Task: estimate the WC result for Cd3AgLa2 in P-6m2, hexagonal (at 1.5 GPa).
Answer: mean density of states in a window of roughly ±0.2 eV centred on E_F 0.719 states/eV per atom

Q: What does r2SCAN give for NbTaZr in I4mm, tetragonal (on the lattice of TiTaNb)?
A: The mean density of states in a window of roughly ±0.2 eV centred on E_F is 1.380 states/eV per atom, the ⟨v_F⟩ is 3.739 10⁵ m/s, the directionally averaged bare plasma frequency is 6.212 eV, the unscreened plasma energy in the basal plane is 6.553 eV, the c-axis unscreened plasma energy is 5.465 eV and the ⟨ρλ⟩ (orientational average) is 5.901 10⁻¹⁶ Ω m².

Task: estimate the r2SCAN result for Zn2YMg in Fm-3m, cubic.
Answer: mean density of states in a window of roughly ±0.2 eV centred on E_F 0.324 states/eV per atom, ⟨v_F⟩ 8.299 10⁵ m/s, directionally averaged bare plasma frequency 5.658 eV and ⟨ρλ⟩ (orientational average) 13.55 10⁻¹⁶ Ω m²

Q: What does BLYP give for CuIrLa in P-6m2, hexagonal?
A: The mean density of states in a window of roughly ±0.2 eV centred on E_F is 0.682 states/eV per atom and the ⟨v_F⟩ is 3.351 10⁵ m/s.